Computed values

tetragonal La3O4Br (space group #123) by GGA-PBEsol (remark: doubtful) -> harmonic average of the effective mass of holes over crystal directions 1.979 m0
SnGeC6 (space group P3m1) by DFT-LDA -> volume 9 Å^3/atom
tetragonal Al3Ir4Hf (space group #123) by GGA-PBEsol -> DOS within ~0.2 eV of E_F 0.238 states/eV per atom, G_Hill 109.0 GPa, Young's modulus (Voigt–Reuss–Hill average) 284.0 GPa, elastic constant C11 365.9 GPa, elastic constant C12 164.4 GPa, elastic constant C13 192.7 GPa
cubic InNaFr2F6 (space group #225) by LDA+SOC -> bulk modulus B 48 GPa
rhombohedral ordered CdS0.75Se0.125Te0.125 (space group #160) by PET-OMat-S (machine-learned potential) -> G_Hill 16.40 GPa, Young's modulus (Voigt–Reuss–Hill average) 44.22 GPa, elastic constant C11 73.81 GPa, elastic constant C12 36.17 GPa, elastic constant C13 33.63 GPa, elastic constant C33 82.34 GPa
NaBaSb (space group P4/nmm) by vdW-DF3-opt2 -> effective mass of electrons 0.27 m0
orthorhombic In3P2As (space group #31) by GFN1-xTB (tight binding) -> G_Hill 20.74 GPa, Young's modulus (Voigt–Reuss–Hill average) 56.02 GPa, Hill-averaged Poisson ratio 0.350, Vickers hardness (empirical model) 3.132 GPa, polycrystalline longitudinal sound velocity 4.276 km s⁻¹, polycrystalline transverse sound velocity 2.052 km s⁻¹
tetragonal BaZn2GeAl (space group #107) by GGA-PBEsol -> intrinsic resistivity at 300 K 26 μΩ-cm
hexagonal Zn3Si (space group #194) by MACE-MPA-0 (machine-learned potential) -> frequency of the lowest Γ-point optical mode (negative values denote imaginary frequencies) -29.08 cm^-1
YPt2Zn (space group P4/mmm) by HSE -> formation energy -0.9 eV/atom
PdAl2F6 (space group Fm-3m) by SevenNet-l3i5 (machine-learned potential) -> frequency of the lowest Γ-point optical mode (negative values denote imaginary frequencies) -197.8 cm^-1
MgRuGa (space group Pmmm), +2.4% biaxial strain in the (100) plane, other dimensions held by vdW-DF-C09 -> DOS within ~0.2 eV of E_F 0.674 states/eV per atom, ⟨v_F⟩ 4.120 10⁵ m/s, elastic strain energy 13.63 meV per atom, average in-plane stress (tensile positive) 4.566 GPa